Calculations on Sc2Rh2GaAl3 (Cm) with r²SCAN yield a worst-axis ρ0λ of 13.0 ×10⁻¹⁶ Ω m².
Calculations on hexagonal ZrRh3Ge2 (No. 194) with r²SCAN yield a shear modulus μ of 76.1 GPa, a modulus of elasticity of 203 GPa, a transverse contraction ratio of 0.33, a ρ of 9.87 g cm⁻³, a K of 201 GPa and an A^U of 0.08.
With r2SCAN shifted to the HSE06 gap+SOC, we obtain for orthorhombic LiPbBrF2 (No. 63) a n(0) of 1.94, a high-frequency dielectric constant ε∞ of 3.78, a refractive index at a wavelength of 589 nm of 2.01, an optical anisotropy Δn in the long-wavelength limit of 0.099, an optical anisotropy Δn (589 nm) of 0.121 and an Abbe coefficient of 20.
With r²SCAN, we obtain for Ni3Ge2 (Pmma) a Ni 3d electron count per atom (filled states) of 8.9, an occupied Ni 3d band centre relative to EF of -2.36 eV, a Ge 4s electron count per atom (filled states) of 1.5, an occupied Ge 4s band centre relative to EF of -9.58 eV, a Ge 4p electron count per atom (filled states) of 3.0 and an occupied Ge 4p band centre relative to EF of -4.39 eV.
With r2SCAN+rVV10, we obtain for monoclinic GeNbTe6 (No. 12) an occupied Te 5s band centre relative to EF of -11.64 eV, a Te 5p electron count per atom (filled states) of 4.1 and an occupied Te 5p band centre relative to EF of -3.38 eV.
With HSE06, we obtain for orthorhombic BaAgScSe3 (No. 63) a computed direct band gap of 1.99 eV and a computed SOC-corrected band gap of 1.62 eV.
With r²SCAN, we obtain for orthorhombic Mg3Ga9Al2 (No. 71) (remark: metallic, and in good metals electrons carry most of the heat) a Pugh ratio (K/G) of 3.52, a longitudinal elastic wave velocity (vl) of 4.16 km/s, a transverse speed of sound of 1.89 km/s, a Debye velocity of 2.13 km/s, a characteristic Debye temperature Θ of 241 K and a minimum lattice thermal conductivity of 0.64 W/m·K.
Calculations on tetragonal Ti2TaAuC (No. 123) with r²SCAN yield a mean imaginary dielectric constant ε₂ due to interband transitions at wavelengths of 800 to 2500 nm of 23.
Calculations on trigonal V2Mo6Cr (No. 164) with r²SCAN yield an unscreened free-carrier plasma energy ħω_p of 6.49 eV, an unscreened plasma energy (minimum over polarisation directions) of 6.27 eV, a lowest volume plasmon energy Ep of 11.10 eV, a plasmonic figure of merit −ε′/ε″ at 633 nm of 0.02, a solar absorptance αs (opaque) of 34 % and a daylight transmittance of a 10 nm film of 14 %.
With r²SCAN, we obtain for rhombohedral Fe3Co3Si2 (No. 160) an absorptive part of the interband relative permittivity at 0.5 eV of 14, an absorptive part of the interband relative permittivity at 0.75 eV of 3.7, an absorptive part of the interband relative permittivity at 1 eV of 2.1, an absorptive part of the interband relative permittivity at 1.25 eV of 9.1, an absorptive part of the interband relative permittivity at 1.5 eV of 14 and an absorptive part of the interband relative permittivity at 2 eV of 26.
Calculations on tetragonal Cu2ZrSb2O4Se2 (No. 139) with r²SCAN yield an interband absorption edge of 0.70 eV, a solar absorptance αs (opaque) of 61 %, a daylight transmittance of a 10 nm film of 40 %, a width of the energy range where the principal components of Re ε differ in sign of 0.00 eV and a mean imaginary dielectric constant ε₂ due to interband transitions at wavelengths of 800 to 2500 nm of 6.0.
With r²SCAN, we obtain for tetragonal Sc2ZrPt9 (No. 123) (remark: metallic, and in good metals electrons carry most of the heat) a Pugh ratio (K/G) of 2.26, a longitudinal elastic wave velocity (vl) of 4.62 km/s, a transverse speed of sound of 2.44 km/s, a Debye velocity of 2.73 km/s, a characteristic Debye temperature Θ of 323 K and a minimum lattice thermal conductivity of 0.84 W/m·K.
With r²SCAN, we obtain for tetragonal Y3Rh2Ag (No. 123) a volume per atom of 21 Å³/atom.
Calculations on orthorhombic InSbS4 (No. 74) with r²SCAN yield a me* along c of 0.38 m_e, a me* along b of 0.61 m_e and an electron mass parallel to the a-axis of 0.64 m_e.
With r2SCAN+U, we obtain for orthorhombic Sr4CoRuO8 (No. 65) a distance between the nearest ruthenium and oxygen atoms of 1.93 Å, a distance between the nearest cobalt and oxygen atoms of 1.94 Å and a distance between the nearest strontium and oxygen atoms of 2.45 Å.
Calculations on LiAuGa2Se4 (I-4) with r²SCAN yield an energy separation ΔE to the next valence band of 0.01 eV.
With r²SCAN, we obtain for tetragonal YRu2RhC (No. 123) a principal component of the electric field gradient at the carbon site of 0.74 ×10²¹ V/m² and an electric field gradient asymmetry η at the carbon nucleus of 0.00.
With r2SCAN+U, we obtain for monoclinic Ag4Cu2F9 (No. 15) a mean atoms-in-molecules (AIM) basin volume for Ag of 18.0 Å^3, a mean atoms-in-molecules (AIM) basin volume for Cu of 9.3 Å^3 and a mean atoms-in-molecules (AIM) basin volume for F of 13.4 Å^3.
With r2SCAN+U, we obtain for tetragonal BaMn2CmO6 (No. 123) a net magnetisation of 0.00 μB per formula unit and a spin polarization at EF of 100 %.
Calculations on Mg2NiBr6 (C2/m) with r2SCAN+U+rVV10 yield a mean Bader effective charge QB of Mg of 1.71 e, a mean Bader effective charge QB of Ni of 1.02 e and a mean Bader effective charge QB of Br of -0.74 e.
Calculations on monoclinic K2Bi8Se13 (No. 12) with r2SCAN shifted to the HSE06 gap+SOC yield a computed absorption onset energy minus bandgap of 0.21 eV, a direct absorption edge (α = 10 μm⁻¹) of 1.58 eV, a linear absorption coefficient (direct transitions, 589 nm) of 42 per μm and a photovoltaic efficiency limit of a 0.5 μm film from direct optical transitions of 21.2 %.
Calculations on NaUI4Br2 (C2) with r2SCAN+U yield an electron band mass of 12.00 m_e.
Calculations on tetragonal LaNiRuSi2 (No. 119) with r²SCAN yield a CIELAB lightness L* of 74, an a* value of -3, a CIELAB b* of 3 and a C* of 4.
Calculations on the 193Ir Mössbauer parameters of tetragonal Sr2Rh3IrSb4 (No. 115) with r²SCAN yield an isomeric shift of iridium referred to Ir metal of -0.85 mm/s.
With r2SCAN+U, we obtain for h-thulium orthoferrite a compression modulus of 181 GPa.
With r²SCAN, we obtain for Hf2Zr8Ti (C2/m) a distance between the nearest zirconium and titanium atoms of 2.73 Å, a dNN(Zr–Zr) of 2.82 Å and a distance between the nearest hafnium and titanium atoms of 3.05 Å.
With r²SCAN, we obtain for Sc2FeGeSi (C2/m) a compression modulus of 106 GPa.
With r²SCAN, we obtain for orthorhombic IrPdB (No. 43) a Fermi-level density of states of 0.41 per eV per atom.
Calculations on orthorhombic MoCoP (No. 62) with r²SCAN yield an unscreened plasma frequency of 2.26 eV, a r.m.s. Fermi speed of 2.57 ×10⁵ m/s, a λ × ρ0 of 26.2 ×10⁻¹⁶ Ω m², a lowest plasma frequency ωp of 1.54 eV, a maximum Drude plasma frequency of 2.71 eV and a product of bulk resistivity and mean free path (ρ0λ) along the optimal axis of 17.7 ×10⁻¹⁶ Ω m².
With r2SCAN+rVV10, we obtain for hexagonal Th6RuTe2 (No. 189) a mean Bader effective charge QB of Th of 0.78 e, a mean Bader effective charge QB of Ru of -1.84 e and a mean Bader effective charge QB of Te of -1.43 e.
Calculations on trigonal LiLa3B2O8 (No. 164) with r2SCAN shifted to the HSE06 gap yield a n(0) of 2.00, a high-frequency dielectric constant ε∞ of 4.00, a refractive index at a wavelength of 589 nm of 2.03, an optical anisotropy Δn in the long-wavelength limit of 0.066, an optical anisotropy Δn (589 nm) of 0.070 and an Abbe coefficient of 43.
With r²SCAN, we obtain for orthorhombic CaPdPt2O6 (No. 65) a mean atoms-in-molecules (AIM) basin volume for Ca of 11.1 Å^3, a mean atoms-in-molecules (AIM) basin volume for Pd of 16.0 Å^3, a mean atoms-in-molecules (AIM) basin volume for Pt of 13.1 Å^3 and a mean atoms-in-molecules (AIM) basin volume for O of 10.8 Å^3.